Calculations on Cs2TaNbO6 (#25) ((001) in-plane biaxial strain of -2.4%) with PET-MAD-S 1.6+D3(BJ) (machine-learned potential) yield an energy relative to the unstrained cell of 13.11 meV/atom and a mean in-plane stress, positive in tension of -5.028 GPa. Calculations on Au2CuInSn4 (#10) (uniaxial ε_[100] = +2.25%, ε_⊥ = 0) with MACE-MPA-0 (machine-learned potential) yield an energy relative to the unstrained cell of 3.191 meV/atom and a uniaxial stress, positive in tension of 1.778 GPa. With r²SCAN, we obtain for AuIn4 (#68) ((010) in-plane biaxial strain of +2%) (remark: doubtful) an energy relative to the unstrained cell of 4.000 meV/atom. Calculations on Sr2MnFeO6 (#123) ((100) in-plane biaxial strain of -0.8%) with MACE-MPA-0 (machine-learned potential) yield an energy relative to the unstrained cell of 1.316 meV/atom and a mean in-plane stress, positive in tension of -2.227 GPa. Calculations on Ba3SrZr2O8 (#38) (uniaxial ε_[001] = +3%, ε_⊥ = 0) with GGA-PBE yield an energy relative to the unstrained cell of 7.986 meV/atom and a uniaxial stress, positive in tension of 4.585 GPa. With MACE-MPA-0 (machine-learned potential), we obtain for HfSn2GeO8 (Pmmm) (+1.6% biaxial strain in the (100) plane) an energy relative to the unstrained cell of 5.501 meV/atom and a mean in-plane stress, positive in tension of 4.482 GPa. Calculations on Sc3YIn2Ga3N9 (#157) (uniaxial ε_[1-100] = -3%, ε_⊥ = 0) with GGA-PBEsol yield an energy relative to the unstrained cell of 12.60 meV/atom and a uniaxial stress, positive in tension of -12.16 GPa. With GFN1-xTB (tight binding), we obtain for GaAl2P3 (#21) ((010) in-plane biaxial strain of -1%) an energy relative to the unstrained cell of 1.409 meV/atom and a mean in-plane stress, positive in tension of -1.064 GPa. With SevenNet-0 (machine-learned potential), we obtain for La2NiZnS6 (#148) ((0001)-plane biaxial strain: +3%, cell clamped out of plane) an energy relative to the unstrained cell of 19.13 meV/atom and a mean in-plane stress, positive in tension of 4.878 GPa. Calculations on Hg4GaVO8 (F222) (+1.8% shear strain between [001] and [010]) with PBE+D3(BJ) yield an energy relative to the unstrained cell of 0.088 meV/atom and a shear stress of 0.100 GPa. With GGA-PBE, we obtain for Cd2SeSO8 (#6) ((001) in-plane biaxial strain of -1%) an energy relative to the unstrained cell of 1.018 meV/atom and a mean in-plane stress, positive in tension of -0.957 GPa. With GGA-PBEsol, we obtain for Ge3Si (#156) ((0001) in-plane biaxial strain of -1.5%) an energy relative to the unstrained cell of 6.014 meV/atom and a mean in-plane stress, positive in tension of -2.964 GPa.